Calculations on an N atom (bonded to 3 Si at 1.73 to 1.77 Å; 2.8 Å from the defect's centre; 0.3 Å into the amorphous SiO2 from the interface) at a regular Si-Si bond with added S (charge 0; 0.9 Å into the Si from the interface) in a stack of nitrided Si(001)/SiO2 stack with PBEsol ΔSCF on HSE06 geometries (remark: atoms' shifts narrowly missed their lab check; one small model of the interface) yield a N 1s peak position in binding energy (zero at the Si VBM, one-point experimental calibration) of 397.53 eV.
With r²SCAN on r²SCAN+rVV10 geometries, we obtain for an F atom (bonded to Mo; F-Mo 1.81 Å; one of 2 alike) of intact adsorbed MoF6 on bare β-Ga2O3(010) (coverage 0.73 per nm²) (remark: the surface is metastable, as it has a lower form; partly dissociated, with a bond stretched by over 18%; at best metastable, as a reacted form is lower; a bond of the surface opens) a Bader effective charge of fluorine in the ground state of -0.51 e.
With r²SCAN + one-dimensional multiphonon theory with HSE06 coupling, we obtain for a Pd substitutional on Al in wurtzite aluminum nitride [P6_3mc, No. 186] (total magnetization (μB): 3 for q = 0, 2 for q = -1) (remark: other routes probably dominate; such values missed their lab check badly, and real capture can be far faster) a direct MPE hole capture cross section at 300 K (initial charge -1) of 4.3e-22 cm².
With PBE0-D3(BJ)//ωB97X-D3(BJ), we obtain for the gas-phase dissociative electron attachment e⁻ + MoO2(NH2)(iPr-amd) → MoO(NH2)(iPr-amd) + O⁻ (iPr-amd: N,N'-diisopropylacetamidinato) (remark: not checked against measurements) a thermodynamic energy threshold E_thr at 0 K of 4.29 eV.
Calculations on Cl at a vacancy of Cu near Cu on Al's site in trigonal Cu2Al3 [P-3m1, No. 164] (single substitution at one Al site, Wyckoff 2d) with RPBE (remark: not checked against measurements) yield a formation energy relative to that of off-center Cl on Al's site, at the 2d Al site of -0.16 eV.
With optB88-vdW//rev-vdW-DF2, we obtain for SiHCl3(ads) → SiCl3(ads) + H(ads) on WSi2(112) (tetragonal, Si termination, Br precoverage 6.4 nm⁻²) (supercell area of 1.24 nm²) (remark: the same calculation in rev-vdW-DF2 missed its lab check on clean surfaces' barriers; the surface itself rearranges; the layer has a lower arrangement that the search missed; the barrier may be too high, as the path starts above the reactants' lowest state; the layer rearranges into a higher form than its reference, and a lower one may exist) an Ea from the adsorbed reactant of 1.62 eV.
Calculations on gaseous IrCp(CO) (name: carbonyl(cyclopentadienyl)iridium) with G0W0@ωB97X-D3(BJ)//ωB97X-D3(BJ) (remark: not checked against measurements; a ground state's spin is unsure) yield a binding energy of occupied level 1, counted from the highest, with levels of like energy grouped of 7.2 eV, a binding energy of occupied level 2, counted from the highest, with levels of like energy grouped of 7.4 eV, a binding energy of occupied level 3, counted from the highest, with levels of like energy grouped of 8.1 eV, a binding energy of occupied level 4, counted from the highest, with levels of like energy grouped of 8.4 eV, a binding energy of occupied level 5, counted from the highest, with levels of like energy grouped of 8.7 eV and a binding energy of occupied level 6, counted from the highest, with levels of like energy grouped of 9.1 eV.
With HSE06 ΔSCF on r²SCAN+rVV10 geometries, we obtain for an O atom (in C3H9O4Si; bonded to C and Si; accepting an H bond from O) of the adsorbed product of the step O-SiMe2(OMe)* + O3 → O-SiMe(OMe)(OOOMe)* (earlier: SiMe2(OMe)2 binds at O-H and loses OMe as MeOH) on α-cristobalite SiO2(101) with 4.9 single silanols per nm² (coverage 0.61 per nm²) (remark: not checked against measurements; the product may have lower forms) a core-level O 1s binding-energy shift (relative to O bonded to C and Si in gaseous SiMe2(OMe)2) of 0.86 eV.
Calculations on an O atom (bonded to 3 In and 1 Zn; 2.77 Å from the defect) at interstitial H (charge -1; as H on metal; nearest metals Zn at 1.8 Å, In at 1.9 Å, In at 2.9 Å, In at 3.3 Å and In at 3.4 Å) in amorphous mixed oxide of indium, gallium and zinc in the atomic proportions 10:1:1 with DFT-r2SCAN (remark: such values missed their lab check; a learned potential made the glass; the structure isn't a minimum in HSE06; usually not the lowest form at this charge; the sign means little, as η is near 1) yield a ¹⁷O quadrupolar coupling constant C_Q of -1.91 MHz and an EFG asymmetry parameter η of 0.93.
With transition-state theory on PBEsol with r²SCAN+rVV10's prefactor, we obtain for an isolated Ti adatom on Cu(110) under 1.5% biaxial compressive strain (remark: not checked against measurements) a k_hop,2 per path, second-easiest direction (T = 25 °C) of 2.8e-17 s⁻¹, a k_hop,2 per path, second-easiest direction (T = 100 °C) of 2.1e-11 s⁻¹, a k_hop,2 per path, second-easiest direction (T = 250 °C) of 0.00011 s⁻¹ and a k_hop,2 per path, second-easiest direction (T = 400 °C) of 0.57 s⁻¹.
With r²SCAN+rVV10, we obtain for one H2 molecule in a-In2O3 (lowest-energy site in one cell, centered 2.14 Å from the nearest atom of the pristine glass, shortest contact H–O 1.98 Å) (remark: not checked against measurements; a learned potential made the glass; for the intact gas, which may also react with the glass) an incorporation energy relative to the isolated gas species (negative if bound) of 0.58 eV and a zero-point energy correction to the solution energy of 0.16 eV.
With DFT-HSE06, we obtain for an Al substitutional on Hf complexed with an In substitutional on Hf in monoclinic hafnium oxide (charge -1, spin 1/2, about C1 symmetry, nucleus: O with 1 Al at 1.87 Å and 1 Hf at 2.13 Å, with the most spin) (remark: this charge is never the stable one) an integrated p spin density inside the atomic PAW sphere of 0.500 electrons.
Calculations on transfer of H from adsorbed Rh(Me-amd)(CO)2 to the surface, giving Rh(CH3NC(CH3)NCH2)(CO)2* and H*, on Rh(111) carrying 7.6 CO per nm² (1.57 nm² cell, Me-amd: N,N'-dimethylacetamidinate) with harmonic transition-state theory on rev-vdW-DF2 (remark: this method missed its lab check on clean surfaces' barriers; may be too fast, as any rise to the separated fragments isn't counted) yield a log₁₀ of the forward rate constant kf (s⁻¹) at 200 °C of 11.8, a log₁₀ of the forward rate constant kf (s⁻¹) at 300 °C of 12.4 and a log₁₀ of the forward rate constant kf (s⁻¹) at 400 °C of 12.8.
With DFT-r2SCAN, we obtain for an O atom (bonded to 1 Ti at 1.95 Å and 3 Hf at 2.03 to 2.70 Å; 2.8 Å from the defect's centre; 1.9 Å into the amorphous HfO2 from the electrode's outer plane) at interstitial N (0.3 Å outside the electrode's outer plane) in a stack of amorphous HfO2 between Ti3AlC(001) electrodes (remark: one small model of the interface; the stack's own moments are left out) a Bader atomic charge QB(O) in the electronic ground state of -1.36 e and an electron accumulation on the atom upon its core ionization, counted over bands within approx. 1 eV of the Fermi level of 0.00.
With PBEsol ΔSCF on r²SCAN+rVV10 geometries, we obtain for a C atom (in C12H33HfN4, which has no bond to the surface; bonded to 2 H, N and C; C-N 1.50 Å, C-C 1.51 Å; one of 3 alike) of reacted Hf(NEtMe)4 (turned into C12H33HfN4 (with H from the slab, with no bond to the surface)) on Ru(0001) with 1 ML of H in fcc sites (0.63 nm⁻² coverage) (remark: its lab check passed, but had no case like this; other products may be lower; the hole is probably overscreened in this small cell) a C 1s binding energy (referenced to the Fermi level, calibrated to one measured line) of 286.56 eV.
With r²SCAN+rVV10//rev-vdW-DF2, we obtain for Ir(cyclo[CCHCHCHCH]) adsorbed on Si-terminated IrSi(011) (axes b < a < c) precovered with 15.3 Si per nm² (supercell area of 1.57 nm²) (remark: the same calculation in rev-vdW-DF2 missed its lab check on clean surfaces; an adsorbed state may be short-lived; the layer is metastable) a formation energy w.r.t. Ir(s) + CH4(g) + H2(g) of 4.75 eV and a change in adsorption energy relative to the clean surface (positive = weaker binding) of -1.40 eV.
With DD-r²SCAN, we obtain for a Ti-site vacancy in rutile titanium dioxide [P4_2/mnm, No. 136] (total magnetization (μB): 2 for q = 0, 1 for q = -1) (remark: one charge is never the lowest (negative U); one vibration describes it poorly; depends on the cell's size; the host also self-traps holes; from an extrapolated curve; such barriers missed their lab check, and real ones can be far lower) a classical hole capture barrier at charge -1 from the configuration coordinate diagram of 0.00 eV and a Marcus barrier for hole capture in charge state -1 of 0.00 eV.
With optB88-vdW//rev-vdW-DF2, we obtain for CH3CHOH adsorbed on Mo(110) with a precoverage of 2.7 CH2CHCH2 nm⁻² (supercell area of 1.12 nm²) (remark: the same calculation in rev-vdW-DF2 missed its lab check on clean surfaces) a formation energy w.r.t. CH4(g) + H2O(g) + H2(g) of 1.30 eV and a change in adsorption energy relative to the clean surface (positive = weaker binding) of 0.33 eV.
With DFT-r2SCAN, we obtain for a substitutional Al atom complexed with the H interstitial in diamond (carbon) (total magnetization (μB): 0 for q = 0, 1 for q = -1) (remark: the pair isn't bound at some charges; one vibration describes it poorly; such values missed their lab check) a Huang–Rhys factor for lattice relaxation after the charge-state change -1 → 0, evaluated in charge state 0 of 12, an effective vibrational energy ħΩ of the charge 0 state along the 0/-1 configuration coordinate of 132 meV, an effective vibrational energy ħΩ of the charge -1 state along the 0/-1 configuration coordinate of 109 meV and an emission FWHM at 0 K for hole capture in charge state -1 of 0.19 eV.
Calculations on the Ag interstitial in orthorhombic perovskite lead zirconate [Pbam, No. 55] (chemical potentials referenced to the elemental phases) with r²SCAN with HSE06 band edges (remark: a lower state may be missing; not checked against measurements) yield a defect formation energy at mid-gap of 2.31 eV and a ground-state defect charge for EF − EV = Eg/2 of 1 e.
With DFT-r2SCAN, we obtain for P substituting for Si at the coincidence interface of tetragonal MoSi2(110) with N-terminated TiN(111) (one solute atom per 0.71 nm², matched at 4:9 surface cells, rotated by 0.1°, TiN strained by 0.9% and 0.6%) (remark: not checked against measurements; an idealized interface, with no sites tried inside the TiN) a min E_seg vs. substitutional solute in bulk MoSi2 (E_seg < 0: segregation favored) of -0.57 eV.
Calculations on a Ga atom (bonded to 5 O; 2.66 Å from the defect) at an O vacancy holding one H (charge +1; as H on metal; the missing O was bonded to 2 Ga; nearest metals Ga at 1.8 Å, Ga at 2.0 Å, Ga at 2.7 Å, In at 3.3 Å and In at 3.6 Å) in non-crystalline In-Ga oxide of metal composition In:Ga = 1:2 with DFT-r2SCAN (remark: such values missed their lab check; a learned potential made the glass) yield a ⁷¹Ga QCC (C_Q) of 16.3 MHz and an EFG asymmetry parameter η of 0.12.
Calculations on Sc migration by the vacancy mechanism in Ni3Si [Pm-3m] (starting from Sc on Ni's site and a vacancy of Ni, whose lowest pair has Sc moved to Si's site) with DFT-r2SCAN yield a Bader charge of Sc in the lowest-energy configuration of 1.50 e, a local magnetic moment on Sc in the most stable configuration of 0 μB, a relaxation volume in the lowest-energy state of 5.0 Å^3, a nearest scandium-nickel separation in the lowest-energy state of 2.36 Å and a nearest scandium-silicon separation in the lowest-energy state of 2.77 Å.
With HSE06 ΔSCF on r²SCAN+rVV10 geometries, we obtain for a Sn atom (in Cl3Sn; bonded to 3 Cl, and to Si of the surface) of reacted SnCl4 (split into Cl3Sn (on Si) and Cl (on Si)) on Si(100)-(2×1), with one OH and one H on each dimer, and every OH on the same side of the row (coverage 0.85 per nm²) (remark: not checked against measurements; the surface is metastable, as it has a lower form; other products may be lower; less sure, as electrons probably drifted into a level that the hole pulls down) an EB(Sn 3d5/2) − EB(Sn 3d5/2 of Sn bonded to 4 Cl in gas-phase SnCl4) of -3.34 eV.